First-principles data

Formula	System	Method	Remark	Result
splitting of surface-bound CH₃CH₂CH₂ into surface-bound CH₃CH₂CH and one hydrogen adatom on the (001) face of beta-Mo₂N terminated by molybdenum and nitrogen	-	rev-vdW-DF2	this method missed its lab check	activation energy (E_a) relative to the adsorbed reactant state 0.55 eV
dissociation of adsorbed CH₃N(CH)CH₃ into adsorbed CH₃N(C)CH₃ and H on W(110)	-	optB88-vdW//rev-vdW-DF2	the same calculation in rev-vdW-DF2 missed its lab check	activation energy (E_a) relative to the adsorbed reactant state 0.40 eV
elementary step CCCHCC* + * → CCHCC* + C* on Ru(101̄1)	-	rev-vdW-DF2	this method missed its lab check	activation energy (E_a) relative to the adsorbed reactant state 0.88 eV
splitting of surface-bound MoCl₅ into adsorbed MoCl₄ and one chlorine adatom on the silicon-terminated (112) face of tetragonal MoSi₂ precovered with 7.3 hydrogen atoms per square nanometer	in-plane cell area 1.24 nm²	rev-vdW-DF2	this method missed its lab check on clean surfaces' barriers; the layer rearranges into a higher form than its reference, and a lower one may exist; it may split as it lands; the surface itself rearranges	activation energy (E_a) relative to the adsorbed reactant state 0.48 eV
the reaction SiClCH3* → SiCH3* + Cl* on Si-terminated tetragonal WSi2(112)	-	rev-vdW-DF2	this method missed its lab check	activation energy (E_a) relative to the adsorbed reactant state 0.30 eV
the reaction AlH2F* → AlHF* + H* on Mo(110)	-	rev-vdW-DF2	this method missed its lab check	activation energy (E_a) relative to the adsorbed reactant state 0.02 eV; E_TS relative to the gas-phase reactant -2.98 eV
surface decomposition of SiHN(CH₃)₂* to SiN(CH₃)₂* + H* on the Si termination of TaSi₂(101̄2)	-	optB88-vdW//rev-vdW-DF2	the same calculation in rev-vdW-DF2 missed its lab check	activation energy (E_a) relative to the adsorbed reactant state 0.22 eV
the reaction Ni(CH3N(CH3)CH2CHN(CH3)CH3)Cl2* → NiCl2* + CH3N(CH3)CH2CHN(CH3)CH3* on Si-terminated NiSi2(111)	-	r²SCAN+rVV10//rev-vdW-DF2	the same calculation in rev-vdW-DF2 missed its lab check; the path may rise further; only an estimate, as no saddle converged	activation energy (E_a) relative to the adsorbed reactant state 0.00 eV